Simulation summary

## SrIrO3 on AO-terminated BaZrO3 under −2% strain
LDA results
dead layer: 0.336 Å of SiO₂

## Ir on BO2-terminated BaZrO3 under −2% strain with Ti in the oxide surface region
PBEsol slabs in finite fields results
dead layer: 0.550 Å of SiO₂
capacitor's equivalent oxide thickness: 1.52 Å

## Au on AO-ended BaZrO3 at +0% strain, with Ti in its skin
PBEsol results
dead layer: -0.925 Å of SiO₂
capacitor's equivalent oxide thickness: 0.841 Å
electron barrier: 2.14 eV